Simulation summary

crystal, symmetry, case, theory, remark, result
hexagonal ruthenium, #194, "zirconium atoms randomly occupying ruthenium lattice sites, 3.1 per 100 lattice sites", DFT-PBEsol, -, "root-mean-square displacement of atoms from their ideal lattice positions 0.05 Å; max. principal strain vs. ideal crystal of equal volume, any cell, ±2 % points 0.2 %"
trigonal Ni-Al compound Ni2Al3, #164, "random distribution of interstitial oxygen, 12.0 per 100 lattice sites, begun near sites of Ni, with those atoms pushed between the sites instead", DFT-PBEsol, not fully relaxed, "root-mean-square displacement of atoms from their ideal lattice positions 1.05 Å; max. principal strain vs. ideal crystal of equal volume, any cell, ±2 % points 1.2 %; average CN (interstitial–Al) 3.6; average CN (interstitial–Ni) 0.1"
orthorhombic nickel monosilicide, #62, "ruthenium atoms randomly occupying nickel lattice sites, 3.1 per 100 lattice sites, or 6% of the Ni sites", DFT-PBEsol, -, "root-mean-square displacement of atoms from their ideal lattice positions 0.05 Å; max. principal strain vs. ideal crystal of equal volume, any cell, ±2 % points 1.9 %"
orthorhombic Y-Al compound YAl, #63, "vacancies created by randomly removing Y atoms, 6.2 per 100 lattice sites, or 12% of the Y sites", DFT-PBEsol, "even the perfect host changes shape in PBEsol, so it may not keep this structure; the lattice partly rebuilt itself on relaxing; a cell changed shape, which a film might not allow", "root-mean-square displacement of atoms from their ideal lattice positions 0.66 Å; max. principal strain vs. ideal crystal of equal volume, any cell, ±2 % points 14.4 %"
cubic rhodium, #225, "zinc atoms randomly occupying rhodium lattice sites, 2.9 per 100 lattice sites", DFT-PBEsol, -, "root-mean-square displacement of atoms from their ideal lattice positions 0.01 Å; max. principal strain vs. ideal crystal of equal volume, any cell, ±2 % points 0.1 %"
orthorhombic titanium disilicide, #70, "antimony atoms randomly occupying silicon lattice sites, 11.9 per 100 lattice sites, or 18% of the Si sites", DFT-PBEsol, -, "root-mean-square displacement of atoms from their ideal lattice positions 0.12 Å; max. principal strain vs. ideal crystal of equal volume, any cell, ±2 % points 0.5 %"
cubic copper, #225, "zinc atoms randomly occupying copper lattice sites, 25.0 per 100 lattice sites", DFT-PBEsol, -, "root-mean-square displacement of atoms from their ideal lattice positions 0.04 Å; max. principal strain vs. ideal crystal of equal volume, any cell, ±2 % points 0.5 %"
tetragonal copper dialuminide, #140, "tantalum atoms randomly occupying aluminum lattice sites, 11.9 per 100 lattice sites, or 18% of the Al sites", DFT-PBEsol, -, "root-mean-square displacement of atoms from their ideal lattice positions 0.20 Å; max. principal strain vs. ideal crystal of equal volume, any cell, ±2 % points 2.4 %"